* P42/nmc tetragonal Hf₀.₅Zr₀.₅O₂, Tb on 12.5% of cation sites, compensating O vacancies on 3.12% of O sites, stress-free, Hf₁₄Zr₁₄Tb₄O₆₂ SQS supercell, one configuration: DFT (LDA) (remark: the same calculation in r2SCAN+rVV10 missed its lab check; the tetragonal cell is distorted, and is tetragonal only on average; nearer to cubic than to tetragonal) energy relative to the polar o-phase (Pca2_1) -39.7 meV per formula unit
* m-phase HfO₂ (P21/c) containing aluminum at 9.38% and vanadium at 9.38% of all cations, stress-free, Hf₂₆Al₃V₃O₆₄ SQS supercell, one configuration: r²SCAN+rVV10 (remark: not checked against measurements) energy relative to the polar o-phase (Pca2_1) -51.8 meV per formula unit
* antipolar orthorhombic (Pbca) Hf0.25Zr0.75O2 with Sc on 12.5% of the cation sites and compensating vacancies on 3.12% of the O sites, stress-free, one quasi-random Zr21Hf7Sc4O62 cell: DFT (LDA) (remark: not checked against measurements) energy relative to the polar o-phase (Pca2_1) -3.5 meV per formula unit
* non-polar orthorhombic (Pbcn) ZrO2 with N on 3.12% of the anion sites and Cl on 3.12% of the anion sites, unstrained Zr₃₂O₆₀N₂Cl₂ supercell: HSE06 on r²SCAN+rVV10 geometries (remark: not checked against measurements) energy relative to the polar o-phase (Pca2_1) 2.3 meV per formula unit
* ZrO₂ in the tetragonal P42/nmc structure with La replacing 6.25% of the cations and F replacing 3.12% of the anions, stress-free, Zr₃₀La₂O₆₂F₂ SQS supercell, one configuration: HSE06 on r²SCAN+rVV10 geometries (remark: the same calculation in r2SCAN+rVV10 missed its lab check) energy relative to the polar o-phase (Pca2_1) 22.6 meV per formula unit
* tetragonal (P42/nmc) ZrO2 with Ba on 6.25% of the cation sites and Ta on 12.5% of the cation sites, stress-free, one quasi-random Zr26Ta4Ba2O64 cell: DFT-PBEsol (remark: the same calculation in r2SCAN+rVV10 missed its lab check; the tetragonal cell is distorted, and is tetragonal only on average) energy relative to the polar o-phase (Pca2_1) -15.3 meV per formula unit
* La-substituted m-phase Hf₀.₂₅Zr₀.₇₅O₂ (P21/c) with a La cation fraction of 6.25% and a compensating O-vacancy fraction of 1.56%, stress-free, Zr₂₃Hf₇La₂O₆₃ SQS supercell, one configuration: r²SCAN+rVV10 (remark: not checked against measurements) energy relative to the polar o-phase (Pca2_1) -12.3 meV per formula unit
* P42/nmc tetragonal Hf₀.₂₅Zr₀.₇₅O₂, Ca on 3.12% of cation sites, compensating O vacancies on 1.56% of O sites, stress-free, Zr₂₄Hf₇CaO₆₃ SQS supercell, one configuration: DFT-PBEsol (remark: the same calculation in r2SCAN+rVV10 missed its lab check) energy relative to the polar o-phase (Pca2_1) 22.9 meV per formula unit
* m-phase ZrO₂ (P21/c) containing aluminum at 6.25% and tungsten at 3.12% of all cations, stress-free, Zr₂₉Al₂WO₆₄ SQS supercell, one configuration: DFT (LDA) (remark: not checked against measurements) energy relative to the polar o-phase (Pca2_1) -34.4 meV per formula unit
* monoclinic (P21/c) Hf0.5Zr0.5O2 with Ba on 6.25% of the cation sites and W on 6.25% of the cation sites, stress-free, one quasi-random Hf14Zr14Ba2W2O64 cell: r²SCAN+rVV10 (remark: not checked against measurements) energy relative to the polar o-phase (Pca2_1) -21.0 meV per formula unit
* m-phase HfO₂ (P21/c) containing silicon at 6.25% and tin at 6.25% of all cations, stress-free, Hf₂₈Si₂Sn₂O₆₄ SQS supercell, one configuration: DFT (LDA) (remark: not checked against measurements; the polar phase is strongly distorted) energy relative to the polar o-phase (Pca2_1) -40.0 meV per formula unit
* m-phase HfO₂ (P21/c) containing magnesium at 6.25% and niobium at 12.5% of all cations, stress-free, Hf₂₆Nb₄Mg₂O₆₄ SQS supercell, one configuration: DFT-PBEsol (remark: not checked against measurements) energy relative to the polar o-phase (Pca2_1) -72.5 meV per formula unit